Computed values

InGaZnO4 (amorphous), O atom (neighbours Ga at 1.87 Å (which has 4 O), In at 2.16 Å (5 O), Zn at 2.26 Å (5 O), In at 2.34 Å (5 O); 2.39 Å from the defect) at an O vacancy (charge +2; the missing O was bonded to 3 In and 1 Zn; nearest metals Zn at 1.7 Å, In at 2.2 Å, In at 2.3 Å, Ga at 3.1 Å and Ga at 3.3 Å) | HSE06 on r²SCAN geometries (remark: such values missed their lab check; a learned potential made the glass; includes a lasting rearrangement of the glass) | oxygen-17 quadrupolar coupling C_Q: -3.47 MHz | quadrupolar asymmetry: 0.38
amorphous In-Ga-Zn oxide (In:Ga:Zn = 2:2:1), O atom (bonded to 1 In and 2 Ga; 3.94 Å from the defect) at interstitial H (charge -1; as H on metal; nearest metals Ga at 1.5 Å, Ga at 2.5 Å, In at 2.6 Å, In at 3.0 Å and In at 3.1 Å) | HSE06 on r²SCAN geometries (remark: such values missed their lab check; a learned potential made the glass; usually not the lowest form at this charge; includes a lasting rearrangement of the glass) | oxygen-17 quadrupolar coupling C_Q: 3.27 MHz
amorphous InGaO_x (In/Ga = 3/1), O atom (bonded to 1 In and 2 Ga at 1.82 to 2.15 Å) (the higher in coupling of 2 such), pristine, quenched model 4 | r2SCAN meta-GGA (remark: such values missed their lab check; a learned potential made the glass) | oxygen-17 quadrupolar coupling C_Q: 5.81 MHz | quadrupolar asymmetry: 0.45
amorphous InZnO_x (In/Zn = 1/2), O atom (bonded to 1 In and 3 Zn; 2.93 Å from the defect) at an O vacancy holding two H (charge +2; as one H on metal and a hydroxyl; the missing O was bonded to 2 In and 2 Zn; nearest metals Zn at 1.9 Å, In at 2.0 Å, In at 2.3 Å, Zn at 3.0 Å and Zn at 3.5 Å) | r2SCAN meta-GGA (remark: such values missed their lab check; a learned potential made the glass) | oxygen-17 quadrupolar coupling C_Q: 2.50 MHz | quadrupolar asymmetry: 0.13
amorphous oxide with a metal composition of In:Ga:Zn = 3:1:2, O atom (bonded to 3 In and 1 Zn; to 3 In and 1 Ga without the defect; 1.74 Å from the defect) at an O vacancy (charge +2; the missing O was bonded to 3 In and 1 Zn; nearest metals Zn at 1.9 Å, In at 1.9 Å, In at 2.6 Å, In at 2.9 Å and In at 3.0 Å) | LAK on r²SCAN geometries (remark: such values missed their lab check; a learned potential made the glass) | oxygen-17 quadrupolar coupling C_Q: -1.90 MHz
amorphous In-Ga-Zn oxide (In:Ga:Zn = 2:1:3), O atom (bonded to 1 In, 1 Ga and 1 Zn at 1.82 to 2.05 Å), defect-free, quenched sample 1 | r²SCAN with semicore states (remark: such values missed their lab check; a learned potential made the glass) | oxygen-17 quadrupolar coupling C_Q: 4.64 MHz
amorphous GaZnO_x (Ga/Zn = 2/1), O atom (bonded to 2 Ga and 1 Zn at 1.87 to 2.08 Å) (the lower in coupling of 2 such), pristine, quenched model 1 | r²SCAN with semicore states (remark: such values missed their lab check; a learned potential made the glass) | oxygen-17 quadrupolar coupling C_Q: 3.71 MHz
amorphous GaZnO_x (Ga/Zn = 1/1), O atom (bonded to 2 Ga and 1 Zn; 3.18 Å from the defect) at an O vacancy (charge +2; the missing O was bonded to 1 Ga and 3 Zn; nearest metals Zn at 2.0 Å, Zn at 2.3 Å, Zn at 2.5 Å, Ga at 3.2 Å and Ga at 3.2 Å) | LAK on r²SCAN geometries (remark: such values missed their lab check; a learned potential made the glass; includes a lasting rearrangement of the glass) | oxygen-17 quadrupolar coupling C_Q: 5.15 MHz
amorphous GaZnO_x (Ga/Zn = 1/5), O atom (bonded to 4 Zn; 3.63 Å from the defect) at interstitial H (charge +1; as a hydroxyl; nearest metals Zn at 2.6 Å, Zn at 2.7 Å, Zn at 2.8 Å, Zn at 3.0 Å and Zn at 3.0 Å) | HSE06 on r²SCAN geometries (remark: such values missed their lab check; a learned potential made the glass; includes a lasting rearrangement of the glass) | oxygen-17 quadrupolar coupling C_Q: -2.35 MHz
amorphous oxide with a metal composition of In:Ga:Zn = 4:2:3, O atom (bonded to 2 In and 1 Zn at 1.93 to 2.07 Å), pristine, quenched model 5 | r2SCAN meta-GGA (remark: such values missed their lab check; a learned potential made the glass; the sign means little, as η is near 1) | oxygen-17 quadrupolar coupling C_Q: 3.51 MHz | quadrupolar asymmetry: 0.92
amorphous InGaO_x (In/Ga = 1/1), O atom (bonded to 2 In and 2 Ga at 1.94 to 2.42 Å), pristine, quenched model 1 | r²SCAN with semicore states (remark: such values missed their lab check; a learned potential made the glass) | oxygen-17 quadrupolar coupling C_Q: 2.99 MHz
amorphous InZnO_x (In/Zn = 2/1), O atom (bonded to 3 In; 2.70 Å from the defect) at an O vacancy holding one H (charge +1; as H on metal; the missing O was bonded to 4 In; nearest metals In at 2.1 Å, In at 2.2 Å, In at 2.6 Å, In at 3.0 Å and In at 3.5 Å) | LAK on r²SCAN geometries (remark: such values missed their lab check; a learned potential made the glass) | oxygen-17 quadrupolar coupling C_Q: 4.09 MHz
Ga2O3 (amorphous), O atom (bonded to 3 Ga; 3.10 Å from the defect) at interstitial H (charge -1; as a hydroxyl; nearest metals Ga at 2.2 Å, Ga at 2.7 Å, Ga at 3.0 Å, Ga at 3.2 Å and Ga at 3.3 Å) | r2SCAN meta-GGA (remark: such values missed their lab check; a learned potential made the glass; metals trap two of the electrons, and in HSE06 such forms are almost never as stable as charge +1; includes a lasting rearrangement of the glass) | oxygen-17 quadrupolar coupling C_Q: 6.25 MHz | quadrupolar asymmetry: 0.29
amorphous oxide with a metal composition of In:Ga:Zn = 2:1:1, O atom (bonded to 3 In and 1 Zn; 2.75 Å from the defect) at an O vacancy holding one H (charge -1; as H on metal; the missing O was bonded to 2 In and 2 Zn; nearest metals Zn at 1.5 Å, In at 2.1 Å, In at 2.2 Å, Zn at 2.4 Å and In at 3.4 Å) | HSE06 on r²SCAN geometries (remark: such values missed their lab check; a learned potential made the glass; it may ionize in a larger cell; metals trap two of the electrons, and in HSE06 such forms are almost never as stable as charge +1) | oxygen-17 quadrupolar coupling C_Q: 1.35 MHz
amorphous InGaO_x (In/Ga = 1/5), O atom (bonded to 2 In and 1 Ga at 1.91 to 2.19 Å), pristine, quenched model 1 | r²SCAN with semicore states (remark: such values missed their lab check; a learned potential made the glass; the sign means little, as η is near 1) | oxygen-17 quadrupolar coupling C_Q: -3.89 MHz
amorphous oxide with a metal composition of In:Ga:Zn = 1:1:2, O atom (bonded to 1 In, 1 Ga and 2 Zn; to 1 In, 2 Ga and 1 Zn without the defect; 3.96 Å from the defect) at interstitial H (charge -1; as a hydroxyl; nearest metals Zn at 2.4 Å, Zn at 2.5 Å, In at 2.7 Å, Zn at 2.8 Å and Zn at 3.3 Å) | HSE06 on r²SCAN geometries (remark: such values missed their lab check; a learned potential made the glass; metals trap two of the electrons, and in HSE06 such forms are almost never as stable as charge +1; includes a lasting rearrangement of the glass) | oxygen-17 quadrupolar coupling C_Q: -2.61 MHz
amorphous InZnO_x (In/Zn = 1/1), O atom (bonded to 3 In and 1 Zn; 3.65 Å from the defect) at interstitial H (charge -1; as a hydroxyl; nearest metals Zn at 2.3 Å, In at 2.5 Å, In at 2.6 Å, In at 2.8 Å and In at 2.8 Å) | LAK on r²SCAN geometries (remark: such values missed their lab check; a learned potential made the glass; metals trap two of the electrons, and in HSE06 such forms are almost never as stable as charge +1; includes a lasting rearrangement of the glass) | oxygen-17 quadrupolar coupling C_Q: -0.98 MHz
amorphous oxide with a metal composition of In:Ga:Zn = 10:1:1, O atom (bonded to 3 In; 3.34 Å from the defect) at an O vacancy holding one H (charge +1; as H on metal; the missing O was bonded to 4 In; nearest metals In at 2.0 Å, In at 2.3 Å, In at 2.6 Å, In at 2.7 Å and Ga at 3.4 Å) | r2SCAN meta-GGA (remark: such values missed their lab check; a learned potential made the glass) | oxygen-17 quadrupolar coupling C_Q: 4.78 MHz | quadrupolar asymmetry: 0.60
amorphous In-Ga-Zn oxide (In:Ga:Zn = 2:1:2), O atom (bonded to 2 In, 1 Ga and 1 Zn at 1.91 to 2.30 Å), defect-free, quenched sample 3 | HSE06 on r²SCAN geometries (remark: such values missed their lab check; a learned potential made the glass) | oxygen-17 quadrupolar coupling C_Q: -1.99 MHz
amorphous oxide with a metal composition of In:Ga:Zn = 1:2:1, O atom (bonded to 1 In, 2 Ga and 1 Zn at 2.00 to 2.10 Å), pristine, quenched model 1 | LAK on r²SCAN geometries (remark: such values missed their lab check; a learned potential made the glass; the sign means little, as η is near 1) | oxygen-17 quadrupolar coupling C_Q: 2.39 MHz
amorphous oxide with a metal composition of In:Ga:Zn = 1:1:4, O atom (bonded to 2 Ga and 1 Zn; 2.77 Å from the defect) at interstitial H (charge -1; as a hydroxyl; nearest metals Ga at 2.4 Å, Zn at 2.5 Å, Zn at 2.6 Å, Ga at 2.8 Å and Ga at 3.0 Å) | LAK on r²SCAN geometries (remark: such values missed their lab check; a learned potential made the glass; it may ionize in a larger cell; metals trap two of the electrons, and in HSE06 such forms are almost never as stable as charge +1) | oxygen-17 quadrupolar coupling C_Q: 4.72 MHz
amorphous InZnO_x (In/Zn = 1/5), O atom (bonded to 4 Zn at 1.91 to 1.99 Å), pristine, quenched model 1 | r²SCAN with semicore states (remark: such values missed their lab check; a learned potential made the glass; the sign means little, as η is near 1) | oxygen-17 quadrupolar coupling C_Q: 1.36 MHz
amorphous oxide with a metal composition of In:Ga:Zn = 5:1:3, O atom (bonded to 2 In, 1 Ga and 1 Zn at 1.93 to 2.18 Å), pristine, quenched model 2 | r2SCAN meta-GGA (remark: such values missed their lab check; a learned potential made the glass) | oxygen-17 quadrupolar coupling C_Q: -2.70 MHz | quadrupolar asymmetry: 0.62
amorphous In-Ga-Zn oxide (In:Ga:Zn = 3:2:1), O atom (bonded to 3 In and 1 Ga; 2.63 Å from the defect) at an O vacancy holding one H (charge -1; as H on metal; the missing O was bonded to 2 In and 2 Ga; nearest metals In at 2.0 Å, In at 2.3 Å, Ga at 2.3 Å, Ga at 2.3 Å and In at 2.9 Å) | r2SCAN meta-GGA (remark: such values missed their lab check; a learned potential made the glass; it may ionize in a larger cell; metals trap two of the electrons, and in HSE06 such forms are almost never as stable as charge +1) | oxygen-17 quadrupolar coupling C_Q: 2.15 MHz | quadrupolar asymmetry: 0.66